First-principles data

Compound & System & Method & Remark & Adiabatic electron affinity EA_ad [eV] & Vertical detachment energy (VDE) of the anion [eV] \\
\hline
gaseous Co(iPr-amd)2 & name: bis(N,N'-diisopropylacetamidinato)cobalt & B2GP-PLYP-D3(BJ)//ωB97X-D3(BJ) & not checked against measurements; the double hybrid and the other functionals disagree; spin-contaminated; an electronic state is unsure; the ion is at best metastable & -1.03 & -0.37 \\